First-principles data

MoSi3C4 (Cm); MS-PBEl (remark: doubtful: it includes the strain energy of another functional's geometry); enthalpy of formation: 0.17 eV/atom
Rh4Co5 (I4/mmm); HSE06 (remark: doubtful: it includes the strain energy of another functional's geometry); enthalpy of formation: -0.16 eV/atom